Calculated properties

- Ag2CdSiTe4 [I-4]: an optimally tuned hybrid (PBE-based) tuned share of exact exchange at short range 32.1 %, spread of the Wannier function that it's tuned on 3.33 Å²
- orthorhombic Si2Se [Cmcm]: an optimally tuned hybrid (PBE-based) tuned share of exact exchange at short range 33.6 %, spread of the Wannier function that it's tuned on 2.26 Å²
- ZnGa4As4S [R3m]: an optimally tuned hybrid (PBE-based) tuned share of exact exchange at short range 29.9 %, spread of the Wannier function that it's tuned on 3.27 Å²
- CuAlTeSe [Cc]: an optimally tuned hybrid (PBE-based) tuned share of exact exchange at short range 26.2 %, spread of the Wannier function that it's tuned on 4.47 Å²
- AgHgSeF [Pmma]: an optimally tuned hybrid (PBE-based) tuned share of exact exchange at short range 29.6 %, spread of the Wannier function that it's tuned on 2.77 Å²
- tetragonal AgGaTe2 [I-42d]: an optimally tuned hybrid (PBE-based) tuned share of exact exchange at short range 30.3 %, spread of the Wannier function that it's tuned on 3.14 Å²
- epsilon-Ag2V4O11: an optimally tuned hybrid (PBE-based) tuned share of exact exchange at short range 38.3 %, spread of the Wannier function that it's tuned on 0.95 Å²
- tetragonal Al2GeTe [I-42d]: an optimally tuned hybrid (PBE-based) tuned share of exact exchange at short range 26.7 %, spread of the Wannier function that it's tuned on 4.01 Å²
- tetragonal Al2BiAs [I-42d]: an optimally tuned hybrid (PBE-based) tuned share of exact exchange at short range 29.9 %, spread of the Wannier function that it's tuned on 4.22 Å²
- monoclinic MgInF5 [C2/c]: an optimally tuned hybrid (PBE-based) tuned share of exact exchange at short range 44.1 %, spread of the Wannier function that it's tuned on 0.61 Å²
- AgCuAl2Te4 [I-4]: an optimally tuned hybrid (PBE-based) tuned share of exact exchange at short range 34.1 %, spread of the Wannier function that it's tuned on 3.15 Å²
- orthorhombic BaGe6N8 [Imm2]: an optimally tuned hybrid (PBE-based) tuned share of exact exchange at short range 20.8 %, spread of the Wannier function that it's tuned on 1.68 Å²
- orthorhombic Cu2CdSiS4 [Pmn2_1]: an optimally tuned hybrid (PBE-based) tuned share of exact exchange at short range 26.2 %, spread of the Wannier function that it's tuned on 3.53 Å²
- orthorhombic Ca3PbS4 [Pmmm]: an optimally tuned hybrid (PBE-based) tuned share of exact exchange at short range 29.1 %, spread of the Wannier function that it's tuned on 3.75 Å²
- MgSbF5 [C2/c]: an optimally tuned hybrid (PBE-based) tuned share of exact exchange at short range 46.7 %, spread of the Wannier function that it's tuned on 0.57 Å²
- Mg2GeO4 [Fd-3m]: an optimally tuned hybrid (PBE-based) tuned share of exact exchange at short range 31.7 %, spread of the Wannier function that it's tuned on 0.86 Å²